First-principles data

| Formula | Space group | System | Theory | Remark | Result | experiment |
|---|---|---|---|---|---|---|
| monoclinic NiSiO3 | C2/c | (001) surface, 4.9 Å slab | r²SCAN | doubtful: the cells may differ in a second way, such as a distortion that only some of them made, so their differences needn't come from the stated change | surface energy γ 1.3 J m⁻² | - |
| tetragonal ordered In0.5Al0.5Sb | P-4m2 | (100) surface, 15.7 Å slab | HSE | - | E_vac − E_VBM 5.0 eV | - |
| Cd2Zn2STe3 | Pm | neutral Te-on-Cd antisite (next to 1 S and 3 Te), 32-atom cell, from the pure elements | PET-OMat-S (machine-learned potential) | - | energy of formation 2.5 eV | - |
| hexagonal CaAlAsO | P63mc | neutral Al interstitial, supercell of 32 atoms | TASK | doubtful: the moment doesn't fit the electron count, so bands are partly filled on this k-mesh | total magnetic moment per cell 0.778 Bohr magnetons; largest local magnetic moment (spin contribution) 0.047 Bohr magnetons | - |
| tetragonal Sc5Ni4Zn | P4/mmm | - | SevenNet-0 (machine-learned potential) | - | shear modulus (VRH average) 19.55 GPa; E_Hill 54.89 GPa; elastic constant C11 124.3 GPa; elastic constant C12 83.77 GPa; elastic constant C13 82.34 GPa; elastic constant C33 112.5 GPa | - |
| trigonal AsTe2 | P-3m1 | - | PET-OMat-S (machine-learned potential) | - | ΔEf 0.0 eV atom⁻¹ | - |
| tetragonal ordered SrZn2Ge0.5Si1.5 | P-4m2 | - | PET-OMAD-S (machine-learned potential) | - | volume per atom 19 Å³/atom | - |
| CeAgPb | P63mc | - | PBEsol+SOC | - | average DOS within approximately ±0.2 eV of the Fermi level 2.566 states/eV per atom; largest local magnetic moment (spin contribution) 0.840 Bohr magnetons; magnitude of the largest atomic orbital magnetic moment 0.708 Bohr magnetons | - |
| tetragonal SrMnSb2 | P4/nmm | (100) surface, 4.4 Å slab | SCAN+rVV10 | not the ground state | average DOS within approximately ±0.2 eV of the Fermi level 0.378 states/eV per atom; spin polarization near EF -9.60 %; largest local magnetic moment (spin contribution) 3.842 Bohr magnetons | - |
| trigonal TaPt2S2Se4 | P3m1 | - | DFT-LDA | - | average DOS within approximately ±0.4 eV of the Fermi level 0.274 states/eV per atom | - |
| tetragonal MnGaGe | P4/nmm | - | HSE12 | - | average DOS within approximately ±0.4 eV of the Fermi level 0.221 states/eV per atom; spin polarization near EF 1.62 %; largest local magnetic moment (spin contribution) 4.119 Bohr magnetons | ordered moment 1.66 μB (Cu2Sb type, for Mn, M(I) site) |
| triclinic K2Ag2TiS4 | P1 | - | HSE | - | theoretical energy gap 1.2 eV | - |
| MgZn4S4Te | R3m | (11-20) surface, 5.9 Å film | r2SCAN+rVV10+SOC | - | electron affinity χ 3.3 eV | - |
| trigonal SrLaCu2Sb2 | P-3m1 | (11-20) surface, 8.8 Å slab | HSE | doubtful: it includes the strain energy of another functional's geometry | surface energy γ 0.9 J m⁻² | - |
| monoclinic Zn7S4Se3 | Cm | neutral Se-site vacancy (site 1 of 3), supercell of 28 atoms | HSE | - | mean outward relaxation of the nearest neighbours around the defect -0.172 Å; largest atomic shift in the host crystal 0.740 Å | - |
| orthorhombic Cd2HgTe3 | Pmn21 | (100) surface, 9.2 Å slab | HISS | - | theoretical energy gap 2.1 eV | - |
| trigonal ordered Hg0.25Zn0.75S0.75Te0.25 | P3m1 | - | HSE | - | theoretical width of the largest electronic gap close to EF 0.734 eV; theoretical HOMO-LUMO energy gap ΔEHL 0.734 eV | - |
| hexagonal Ta8RuAlC6 | P-6m2 | - | r2SCAN-L | doubtful: it includes the strain energy of another functional's geometry | ΔEf -0.6 eV atom⁻¹ | - |
| tetragonal Cu3AsS4 | - | Mn replacing As, 1 of 5 replaced | DFT-LDA | doubtful: it includes the strain energy of another functional's geometry | substitutional energy -1.1 eV | - |
| NbRhCu4 | F-43m | neutral Cu vacancy, 24-atom cell, from the pure elements | SG4 | doubtful: it includes the strain energy of another functional's geometry | energy of formation 1.1 eV | - |
| trigonal TaSnS2Se2 | P-3m1 | neutral Ta-site vacancy, 24-atom host supercell, chemical potentials taken from the elemental phases | TM | doubtful: it includes the strain energy of another functional's geometry | energy of formation 3.4 eV | - |
| trigonal In3Ga3As2Sb4 | P3m1 | Cd replacing In (site 1 of 3), 1 of 9 replaced | GGA-PBEsol | - | substitutional energy 0.3 eV | - |
| trigonal RuRhCoAl3 | P3m1 | (11-20) surface, 4.1 Å slab | GGA-PBEsol | - | work function φ 4.8 eV | - |
| orthorhombic Ca3Cu2O5 | Immm | - | r2SCAN+D4 | - | average DOS within approximately ±0.2 eV of the Fermi level 0.221 states/eV per atom | - |